DFT results

BeCN2 in Pbcm / DFT (r2SCAN) / bulk modulus: 111 GPa
Au2 O3 Sb1 in P2₁/c, #14 / r²SCAN+rVV10 / formation energy: -0.85 eV/atom